First-principles data

A (100)-oriented film of lithium beryllium arsenide (LiBeAs) (about 9 Å thick (on the ordered crystal's own axes)) was studied in HSE06@PBE, where its CBM depth below vacuum equals 2.86 eV.
A (11-20)-oriented surface of C1 In2 Te1 in R3m, #160 (6.0 Å film) was studied in DFT (PBE), where its CBM depth below vacuum equals 4.36 eV.
Within PBE0@PBE, a (010)-oriented surface of zirconium disulfide in P21/c, #14 (9.5 Å film) is found to have a CBM depth below vacuum of 2.53 eV.
Within DFT (PBEsol), a (11-20)-oriented surface of Cd1 F1 P1 Zn1 in P-6m2, #187 (6.1 Å film) is found to have a CBM depth below vacuum of 4.28 eV.